{"compound": "ScAsS4", "space_group": "P-1, triclinic", "method": "MACE-MPA-0+D3(BJ) (machine-learned potential)", "Hill-averaged shear modulus GH [GPa]": 15.38, "E_VRH [GPa]": 39.38, "largest normal-mode wavenumber at the simulation cell's Brillouin-zone center [cm^-1]": 406.2, "Poisson's ratio (Hill)": 0.281}
{"compound": "Ga2CdS3Se", "space_group": "P1, triclinic", "method": "SevenNet-l3i5 (machine-learned potential)", "Hill-averaged shear modulus GH [GPa]": 17.80, "E_VRH [GPa]": 45.49, "Poisson's ratio (Hill)": 0.278, "speed of sound (longitudinal, polycrystalline) [km s⁻¹]": 3.741, "transverse sound velocity vt of the polycrystalline aggregate [km s⁻¹]": 2.075, "Debye characteristic temperature from elastic data [K]": 236.9}
{"compound": "SnMgSe2", "space_group": "R-3m, rhombohedral", "method": "DFT-r2SCAN", "Hill-averaged shear modulus GH [GPa]": 31.59, "E_VRH [GPa]": 80.55, "elastic tensor component C11 [GPa]": 96.89, "elastic tensor component C12 [GPa]": 37.68, "elastic tensor component C13 [GPa]": 42.41}
{"compound": "InHgCsF6", "space_group": "P312, trigonal", "method": "PET-MAD-S 1.6 (machine-learned potential)", "Hill-averaged shear modulus GH [GPa]": 7.21, "E_VRH [GPa]": 19.85, "elastic tensor component C11 [GPa]": 48.66, "elastic tensor component C12 [GPa]": 37.62, "elastic tensor component C13 [GPa]": 17.73, "elastic tensor component C33 [GPa]": 25.34}
{"compound": "Cs2RbRhF6", "space_group": "R-3", "method": "DFT-r2SCAN", "remark": "doubtful", "Hill-averaged shear modulus GH [GPa]": 15.61, "E_VRH [GPa]": 41.28, "elastic tensor component C11 [GPa]": 58.85, "elastic tensor component C12 [GPa]": 24.26, "elastic tensor component C13 [GPa]": 33.06, "elastic tensor component C33 [GPa]": 50.03}
{"compound": "Sc3BPb", "space_group": "Pm-3m", "method": "DFT-PBEsol", "Hill-averaged shear modulus GH [GPa]": 70.43, "E_VRH [GPa]": 165.5, "elastic tensor component C11 [GPa]": 199.1, "elastic tensor component C12 [GPa]": 27.73, "elastic tensor component C44 [GPa]": 61.76, "Poisson's ratio (Hill)": 0.175}
{"compound": "Ti6GaAs2", "space_group": "P-62m", "method": "PET-OMat-S (machine-learned potential)", "Hill-averaged shear modulus GH [GPa]": 65.89, "E_VRH [GPa]": 169.3, "elastic tensor component C11 [GPa]": 228.6, "elastic tensor component C12 [GPa]": 97.93, "elastic tensor component C13 [GPa]": 91.00, "elastic tensor component C33 [GPa]": 174.0}
{"compound": "HfBaF6", "space_group": "R-3m, rhombohedral", "method": "PET-MAD-S 1.6 (machine-learned potential)", "Hill-averaged shear modulus GH [GPa]": 23.88, "E_VRH [GPa]": 62.88, "elastic tensor component C11 [GPa]": 98.50, "elastic tensor component C12 [GPa]": 47.83, "elastic tensor component C13 [GPa]": 26.56, "elastic tensor component C33 [GPa]": 115.3}
{"compound": "ordered Cd0.25Hg0.5Zn0.25Te", "space_group": "Cm, monoclinic", "method": "MACE-MPA-0 (machine-learned potential)", "Hill-averaged shear modulus GH [GPa]": 14.71, "E_VRH [GPa]": 38.91, "Poisson's ratio (Hill)": 0.322, "speed of sound (longitudinal, polycrystalline) [km s⁻¹]": 2.947, "transverse sound velocity vt of the polycrystalline aggregate [km s⁻¹]": 1.510, "Debye characteristic temperature from elastic data [K]": 153.9}
{"compound": "MgLaAsO", "space_group": "P4/nmm, tetragonal", "method": "DFT-PBEsol", "Hill-averaged shear modulus GH [GPa]": 39.89, "E_VRH [GPa]": 100.1, "elastic tensor component C11 [GPa]": 149.7, "elastic tensor component C12 [GPa]": 35.59, "elastic tensor component C13 [GPa]": 41.97}
{"compound": "PdPtNi2", "space_group": "P4/mmm, tetragonal", "method": "SevenNet-0 (machine-learned potential)", "Hill-averaged shear modulus GH [GPa]": 58.26, "E_VRH [GPa]": 159.7, "elastic tensor component C11 [GPa]": 257.8, "elastic tensor component C12 [GPa]": 175.1, "elastic tensor component C13 [GPa]": 192.2, "elastic tensor component C33 [GPa]": 221.3}
{"compound": "ordered Hf0.75Ti0.25C", "space_group": "I4/mmm, tetragonal", "method": "PET-OMat-S (machine-learned potential)", "Hill-averaged shear modulus GH [GPa]": 161.9, "E_VRH [GPa]": 394.2, "elastic tensor component C11 [GPa]": 477.1, "elastic tensor component C12 [GPa]": 106.7, "elastic tensor component C13 [GPa]": 110.8, "elastic tensor component C33 [GPa]": 479.9}
{"compound": "CuPtIr", "space_group": "P4/nmm, tetragonal", "method": "MACE-MPA-0 (machine-learned potential)", "Hill-averaged shear modulus GH [GPa]": 105.9, "E_VRH [GPa]": 276.2, "elastic tensor component C11 [GPa]": 442.3, "elastic tensor component C12 [GPa]": 142.5, "elastic tensor component C13 [GPa]": 179.8, "elastic tensor component C33 [GPa]": 271.8}
{"compound": "ordered Si0.5Sn0.5", "space_group": "Pmma, orthorhombic", "method": "PET-OMAD-S (machine-learned potential)", "Hill-averaged shear modulus GH [GPa]": 25.04, "E_VRH [GPa]": 65.71, "Poisson's ratio (Hill)": 0.312, "empirically estimated Vickers hardness [GPa]": 3.781, "speed of sound (longitudinal, polycrystalline) [km s⁻¹]": 4.477, "transverse sound velocity vt of the polycrystalline aggregate [km s⁻¹]": 2.340}
{"compound": "Sr3Bi2", "space_group": "R-3", "method": "PET-OMat-S (machine-learned potential)", "Hill-averaged shear modulus GH [GPa]": 15.14, "E_VRH [GPa]": 37.81, "elastic tensor component C11 [GPa]": 49.38, "elastic tensor component C12 [GPa]": 19.08, "elastic tensor component C13 [GPa]": 13.28, "elastic tensor component C33 [GPa]": 38.46}
{"compound": "Al2Ga3Lu", "space_group": "P-3m1, trigonal", "method": "MACE-MPA-0 (machine-learned potential)", "Hill-averaged shear modulus GH [GPa]": 19.75, "E_VRH [GPa]": 54.09, "elastic tensor component C11 [GPa]": 100.2, "elastic tensor component C12 [GPa]": 63.41, "elastic tensor component C13 [GPa]": 49.32, "elastic tensor component C33 [GPa]": 98.14}
{"compound": "ordered Ga0.25Al0.75As0.75Sb0.25", "space_group": "R3m, rhombohedral", "method": "PET-OMat-S (machine-learned potential)", "Hill-averaged shear modulus GH [GPa]": 36.08, "E_VRH [GPa]": 90.00, "elastic tensor component C11 [GPa]": 113.5, "elastic tensor component C12 [GPa]": 35.41, "elastic tensor component C13 [GPa]": 28.97, "elastic tensor component C33 [GPa]": 120.5}
{"compound": "Ti2NbSiC4", "space_group": "P3m1, trigonal", "method": "MACE-MPA-0 (machine-learned potential)", "Hill-averaged shear modulus GH [GPa]": 51.15, "E_VRH [GPa]": 138.1, "elastic tensor component C11 [GPa]": 240.8, "elastic tensor component C12 [GPa]": 135.6, "elastic tensor component C13 [GPa]": 106.1, "elastic tensor component C33 [GPa]": 212.7}
{"compound": "Al3CuSc2", "space_group": "R-3m, rhombohedral", "method": "MACE-MPA-0 (machine-learned potential)", "Hill-averaged shear modulus GH [GPa]": 66.46, "E_VRH [GPa]": 163.2, "elastic tensor component C11 [GPa]": 189.5, "elastic tensor component C12 [GPa]": 56.75, "elastic tensor component C13 [GPa]": 52.15, "elastic tensor component C33 [GPa]": 199.6}
{"compound": "Na3Fr2Cl5", "space_group": "C2/m, monoclinic", "method": "PET-MAD-S 1.6 (machine-learned potential)", "Hill-averaged shear modulus GH [GPa]": 8.20, "E_VRH [GPa]": 21.48, "largest normal-mode wavenumber at the simulation cell's Brillouin-zone center [cm^-1]": 175.8, "Poisson's ratio (Hill)": 0.310, "speed of sound (longitudinal, polycrystalline) [km s⁻¹]": 2.843, "transverse sound velocity vt of the polycrystalline aggregate [km s⁻¹]": 1.493}
{"compound": "MoV2Si2", "space_group": "P4/mbm, tetragonal", "method": "MACE-MPA-0 (machine-learned potential)", "Hill-averaged shear modulus GH [GPa]": 117.1, "E_VRH [GPa]": 297.8, "elastic tensor component C11 [GPa]": 393.4, "elastic tensor component C12 [GPa]": 164.8, "elastic tensor component C13 [GPa]": 147.8, "elastic tensor component C33 [GPa]": 280.7}
{"compound": "Sn5InNi6", "space_group": "R32, rhombohedral", "method": "MACE-MPA-0 (machine-learned potential)", "Hill-averaged shear modulus GH [GPa]": 38.10, "E_VRH [GPa]": 101.2, "largest normal-mode wavenumber at the simulation cell's Brillouin-zone center [cm^-1]": 221.6, "ΔE_mix vs. P63/mmc NiSn and P63/mmc NiIn [meV per atom]": -1.581, "Poisson's ratio (Hill)": 0.328, "speed of sound (longitudinal, polycrystalline) [km s⁻¹]": 4.240}
{"compound": "PdTa3", "space_group": "Pm-3n, cubic", "method": "MACE-MPA-0 (machine-learned potential)", "Hill-averaged shear modulus GH [GPa]": 72.50, "E_VRH [GPa]": 195.3, "elastic tensor component C11 [GPa]": 354.2, "elastic tensor component C12 [GPa]": 142.3, "elastic tensor component C44 [GPa]": 56.03, "Poisson's ratio (Hill)": 0.347}
{"compound": "chalcopyrite BeSiAs2", "space_group": "I-42d", "method": "DFT-PBEsol", "Hill-averaged shear modulus GH [GPa]": 58.26, "E_VRH [GPa]": 141.3, "elastic tensor component C11 [GPa]": 138.6, "elastic tensor component C12 [GPa]": 53.54, "elastic tensor component C13 [GPa]": 53.40}
{"compound": "Hf2Se3S", "space_group": "P-3m1", "method": "PET-OMat-S+D3(BJ) (machine-learned potential)", "Hill-averaged shear modulus GH [GPa]": 27.52, "E_VRH [GPa]": 66.46, "elastic tensor component C11 [GPa]": 122.1, "elastic tensor component C12 [GPa]": 26.76, "elastic tensor component C13 [GPa]": 9.33, "elastic tensor component C33 [GPa]": 47.10}
{"compound": "Sc4SrBa2O9", "space_group": "R-3m, rhombohedral", "method": "rigid-ion Morse (force field)", "Hill-averaged shear modulus GH [GPa]": 63.86, "E_VRH [GPa]": 164.5, "elastic tensor component C11 [GPa]": 234.4, "elastic tensor component C12 [GPa]": 87.39, "elastic tensor component C13 [GPa]": 66.55, "elastic tensor component C33 [GPa]": 252.6}
{"compound": "AlCuZnHf", "space_group": "F-43m, cubic", "method": "DFT-HSE06", "Hill-averaged shear modulus GH [GPa]": 41.79, "E_VRH [GPa]": 112.4, "elastic tensor component C11 [GPa]": 157.8, "elastic tensor component C12 [GPa]": 102.0, "elastic tensor component C44 [GPa]": 54.77, "Poisson's ratio (Hill)": 0.345}
{"compound": "Zn2HgCd3Te6", "space_group": "P3m1, trigonal", "method": "PET-OMat-S (machine-learned potential)", "Hill-averaged shear modulus GH [GPa]": 14.91, "E_VRH [GPa]": 39.32, "elastic tensor component C11 [GPa]": 58.81, "elastic tensor component C12 [GPa]": 25.73, "elastic tensor component C13 [GPa]": 22.46, "elastic tensor component C33 [GPa]": 66.34}
{"compound": "RhAuO2", "space_group": "P63/mmc, hexagonal", "method": "DFT (LDA)", "Hill-averaged shear modulus GH [GPa]": 47.10, "E_VRH [GPa]": 131.6, "elastic tensor component C11 [GPa]": 274.1, "elastic tensor component C12 [GPa]": 145.6, "elastic tensor component C13 [GPa]": 181.3}
{"compound": "Ca2SrO3", "space_group": "Immm, orthorhombic", "method": "rigid-ion Morse (force field)", "Hill-averaged shear modulus GH [GPa]": 24.97, "E_VRH [GPa]": 67.63, "Poisson's ratio (Hill)": 0.354, "speed of sound (longitudinal, polycrystalline) [km s⁻¹]": 5.421, "transverse sound velocity vt of the polycrystalline aggregate [km s⁻¹]": 2.575, "Debye characteristic temperature from elastic data [K]": 343.3}
{"compound": "AlGa2In3As6", "space_group": "Pmm2, orthorhombic", "method": "PET-OMat-S (machine-learned potential)", "Hill-averaged shear modulus GH [GPa]": 30.47, "E_VRH [GPa]": 76.93, "Poisson's ratio (Hill)": 0.262, "empirically estimated Vickers hardness [GPa]": 4.601, "speed of sound (longitudinal, polycrystalline) [km s⁻¹]": 4.348, "transverse sound velocity vt of the polycrystalline aggregate [km s⁻¹]": 2.468}
{"compound": "Mg5SrN2Sb2", "space_group": "I4/mmm, tetragonal", "method": "N12", "Hill-averaged shear modulus GH [GPa]": 56.29, "E_VRH [GPa]": 134.5, "largest normal-mode wavenumber at the simulation cell's Brillouin-zone center [cm^-1]": 470.1, "Poisson's ratio (Hill)": 0.195, "speed of sound (longitudinal, polycrystalline) [km s⁻¹]": 5.750, "transverse sound velocity vt of the polycrystalline aggregate [km s⁻¹]": 3.541}